First-principles data

SrAg2Al2 (100) surface (I4/mmm, No. 139), slab thickness = 8.7 Å
functional: rev-vdW-DF2
remark: doubtful: it includes the strain energy of another functional's geometry
surface energy σ: 1.03 J/m²

HfZr3S6 (010) surface (C2/m, No. 12), slab thickness = 16.0 Å
functional: PBEsol
surface energy σ: 0.76 J/m²

Fe6Co (I4/mmm), (001) surface, 9.8 Å film
functional: PBEsol
surface energy σ: 2.98 J/m²

PdCuSn (I4/mmm), (001) surface, 13.5 Å film
functional: optB86b-vdW
remark: doubtful: it includes the strain energy of another functional's geometry
surface energy σ: 0.99 J/m²